{"compound": "RuLu₄Te₂", "space_group": "I4/mcm", "method": "r2SCAN+rVV10", "volume [Å³ per atom]": 27.1}